First-principles data

crystal; system; theory; remark; pseudocubic short-axis length [Å]; intermediate pseudocubic lattice constant [Å]; longest pseudocubic axis [Å]
monoclinic P21/c ZrO2 co-doped with Al (6.25%) and Ta (6.25%) on the cation sublattice; no applied stress, one SQS realization with cell contents Zr28Al2Ta2O64; DFT (LDA); not checked against measurements; 5.057; 5.124; 5.241
ZrO2 + 18.8 at.% Sb (cation basis), orthorhombic Pbca, antipolar, with 4.69% of O sites empty to balance the dopant charge; no applied stress, one SQS realization with cell contents Zr26Sb6O61; DFT (r2SCAN); "not checked against measurements; a more distorted form of the stress-free antipolar phase is lower"; 5.110; 5.151; 5.308
monoclinic P21/c HfO2 co-doped with Al (6.25%) and Ta (6.25%) on the cation sublattice; +2% biaxial strain relative to the polar phase's (001) plane, lowest-energy orientation for this phase, one Hf28Al2Ta2O64 SQS cell; DFT (LDA); not checked against measurements; 5.035; 5.040; 5.282
vacancy-compensated Co-doped ZrO2 (monoclinic, P21/c) with 3.12% Co on cation sites and 1.56% vacancies on O sites; no applied stress, one SQS realization with cell contents Zr31CoO63; hybrid DFT (HSE06); not checked against measurements; 5.153; 5.190; 5.320
m-Hf0.5Zr0.5O2 (P21/c); +1% biaxial strain relative to the polar phase's (111) plane, lowest-energy orientation for this phase, one Hf16Zr16O64 SQS cell; DFT (r2SCAN); not checked against measurements; 4.944; 5.102; 5.310
monoclinic (P21/c) Hf0.5Zr0.5O2 with Al on 3.12% of the cation sites and Ta on 3.12% of the cation sites; stress-free, one quasi-random Hf15Zr15AlTaO64 cell; DFT (PBEsol); not checked against measurements; 5.099; 5.165; 5.284
antipolar Pbca HfO2 co-doped with 6.25% Al on the cation sublattice and 3.12% F on the anion sublattice; no applied stress, one SQS realization with cell contents Hf30Al2O62F2; r2SCAN+rVV10; not checked against measurements; 4.980; 5.040; 5.187
antipolar Pbca HfO2 co-doped with 3.12% Al on the cation sublattice and 1.56% F on the anion sublattice; no applied stress, one SQS realization with cell contents Hf31AlO63F; DFT (LDA); not checked against measurements; 4.940; 4.995; 5.169
P21/c ZrO2 co-doped with 6.25% Ga and 6.25% Sc on the cation sublattice, charge-compensated by vacancies on 3.12% of O sites; no applied stress, one SQS realization with cell contents Zr28Ga2Sc2O62; DFT (r2SCAN); not checked against measurements; 5.162; 5.187; 5.313
tetragonal (P42/nmc) HfO2 with Ca on 3.12% of the cation sites and Nb on 6.25% of the cation sites; stress-free, one quasi-random Hf29Nb2CaO64 cell; DFT (r2SCAN); "not checked against measurements; the tetragonal cell is distorted, and is tetragonal only on average"; 5.083; 5.089; 5.163
tetragonal (P42/nmc) phase of ZrO2 doped with Lu on 18.8% of cation sites, with 4.69% of the O sites vacant for charge compensation; no applied stress, one SQS realization with cell contents Zr26Lu6O61; hybrid DFT (HSE06); "not checked against measurements; the tetragonal cell is distorted, and is tetragonal only on average; nearer to cubic than to tetragonal"; 5.113; 5.140; 5.145
monoclinic (P21/c) Hf0.5Zr0.5O2 with Ca on 3.12% of the cation sites and compensating vacancies on 1.56% of the O sites; clamped to the polar phase's (001) plane at +1% biaxial strain, in its own lowest orientation, one quasi-random Zr16Hf15CaO63 cell; DFT (LDA); not checked against measurements; 5.051; 5.197; 5.251
polar orthorhombic (Pca21) HfO2; clamped to the polar phase's (111) plane at +1% biaxial strain, in its own lowest orientation; DFT (PBEsol); not checked against measurements; 5.038; 5.057; 5.253
antipolar Pbca phase of ZrO2 with 12.5% of the cations replaced by Gd, another 6.25% by Ti and 3.12% of the O atoms removed for charge compensation; no applied stress, one SQS realization with cell contents Zr26Gd4Ti2O62; DFT (r2SCAN); not checked against measurements; 5.091; 5.151; 5.283
tetragonal (P42/nmc) phase of ZrO2 doped with Cd on 3.12% of cation sites, with 1.56% of the O sites vacant for charge compensation; no applied stress, one SQS realization with cell contents Zr31CdO63; DFT (r2SCAN); not checked against measurements; 5.100; 5.100; 5.219
HfO2 + 3.12 at.% Ca (cation basis), orthorhombic Pbca, antipolar, with 1.56% of O sites empty to balance the dopant charge; -3% biaxial strain relative to the polar phase's (111) plane, lowest-energy orientation for this phase, one Hf31CaO63 SQS cell; DFT (LDA); not checked against measurements; 4.907; 4.975; 5.123